DFT results

harmonic transition-state theory on optB88-vdW//rev-vdW-DF2 run on H2* + Cl* → HCl* + H* on CoAl(110) (Al/Co termination, precovered with 7.7 Cl per nm²), slab cell with a surface area of 0.91 nm² (remark: the same calculation in rev-vdW-DF2 missed its lab check on clean surfaces' barriers; it may split as it lands; DFT didn't follow the whole path) finished: log10 of the site-normalized forward rate constant in s⁻¹ at unit coverages, 200 °C = 0.2, log10 of the site-normalized forward rate constant in s⁻¹ at unit coverages, 300 °C = 1.9, log10 of the site-normalized forward rate constant in s⁻¹ at unit coverages, 400 °C = 3.1
harmonic transition-state theory on RPBE//rev-vdW-DF2 run on the reaction SiHCl* → SiH* + Cl* on Rh(100) (remark: the saddle is mainly another motion than the bond's breaking) finished: base-10 logarithm of the forward reaction rate constant in s⁻¹ at 200 °C = 12.1, base-10 logarithm of the forward reaction rate constant in s⁻¹ at 300 °C = 12.1, base-10 logarithm of the forward reaction rate constant in s⁻¹ at 400 °C = 12.1, 300 °C reverse rate constant per site at unit coverages, log10(k/s⁻¹) = 2.5
harmonic transition-state theory on RPBE//rev-vdW-DF2 run on dissociation of adsorbed AlHCl into adsorbed AlH and Cl on the Al/Ru-terminated RuAl(110) surface finished: base-10 logarithm of the forward reaction rate constant in s⁻¹ at 200 °C = 0.9, base-10 logarithm of the forward reaction rate constant in s⁻¹ at 300 °C = 2.9, base-10 logarithm of the forward reaction rate constant in s⁻¹ at 400 °C = 4.3, 300 °C reverse rate constant per site at unit coverages, log10(k/s⁻¹) = 12.2
harmonic transition-state theory on r²SCAN+rVV10//rev-vdW-DF2 run on the reaction H2O* → OH* + H* on Mo(110) precovered with 5.3 Cl per nm², 1.12 nm² cell (remark: the same calculation in rev-vdW-DF2 missed its lab check on clean surfaces' barriers) finished: base-10 logarithm of the forward reaction rate constant in s⁻¹ at 200 °C = 6.3, base-10 logarithm of the forward reaction rate constant in s⁻¹ at 300 °C = 7.4, base-10 logarithm of the forward reaction rate constant in s⁻¹ at 400 °C = 8.2, 300 °C reverse rate constant per site at unit coverages, log10(k/s⁻¹) = -3.2
harmonic transition-state theory on rev-vdW-DF2 run on splitting of chemisorbed CH3CO into adsorbed CH3C and an oxygen adatom on Al-terminated NiAl(100) (remark: this method missed its lab check on barriers) finished: base-10 logarithm of the forward reaction rate constant in s⁻¹ at 200 °C = 9.6, base-10 logarithm of the forward reaction rate constant in s⁻¹ at 300 °C = 10.2, base-10 logarithm of the forward reaction rate constant in s⁻¹ at 400 °C = 10.7, 300 °C reverse rate constant per site at unit coverages, log10(k/s⁻¹) = 2.5
harmonic transition-state theory on optB88-vdW//rev-vdW-DF2 run on dissociation of adsorbed SiF2I2 into adsorbed SiFI2 and F on the Co/Si-terminated CoSi2(110) surface (remark: the same calculation in rev-vdW-DF2 missed its lab check on barriers; the path may rise further; only an estimate, as no saddle converged) finished: base-10 logarithm of the forward reaction rate constant in s⁻¹ at 200 °C = 11.3, base-10 logarithm of the forward reaction rate constant in s⁻¹ at 300 °C = 11.4, base-10 logarithm of the forward reaction rate constant in s⁻¹ at 400 °C = 11.5, 300 °C reverse rate constant per site at unit coverages, log10(k/s⁻¹) = 4.6, log10 of the reaction probability per gas-surface collision at 300 °C = 0.0
harmonic transition-state theory on optB88-vdW//rev-vdW-DF2 run on the reaction ScCp3* → ScCp2* + (Cp)* on Al/Sc-terminated Al3Sc(111) precovered with 10.3 Sc per nm², 2.03 nm² cell (remark: the same calculation in rev-vdW-DF2 missed its lab check on clean surfaces' barriers; an adsorbed state may be short-lived; it may split as it lands; the program warned about an electronic state; only an estimate, as no saddle converged; may be too fast, as any rise to the separated fragments isn't counted) finished: base-10 logarithm of the forward reaction rate constant in s⁻¹ at 200 °C = 8.8, base-10 logarithm of the forward reaction rate constant in s⁻¹ at 300 °C = 9.7, base-10 logarithm of the forward reaction rate constant in s⁻¹ at 400 °C = 10.2
harmonic transition-state theory on optB88-vdW//rev-vdW-DF2 run on reaction Mo((CH3)3CN)2(N(CH3)2)2* → Mo((CH3)3CN)(N(CH3)2)2* + (CH3)3CN* on Si-terminated tetragonal MoSi2(112) precovered with 4.8 H per nm², slab cell with a surface area of 1.65 nm² (remark: the same calculation in rev-vdW-DF2 missed its lab check on clean surfaces' barriers; may be too fast, as any rise to the separated fragments isn't counted) finished: base-10 logarithm of the forward reaction rate constant in s⁻¹ at 200 °C = -4.9, base-10 logarithm of the forward reaction rate constant in s⁻¹ at 300 °C = -1.8, base-10 logarithm of the forward reaction rate constant in s⁻¹ at 400 °C = 0.3, log10 of the probability of reaction per impinging gas molecule at 300 °C, provided the layer does not block it = -0.6